Calculated properties

Within r2SCAN, ThCo2B2C [I4/mmm] is found to have a heat of formation of -0.4 eV per atom. Within r2SCAN, CsBa3N3Te3 [#10] is found to have a heat of formation of -1.3 eV per atom. Pd3Rb2Sb [#166] was studied in r2SCAN, where its heat of formation equals -0.3 eV per atom. Within r²SCANh, Nb2Ba5O10 [#5] is found to have a heat of formation of -3.1 eV per atom.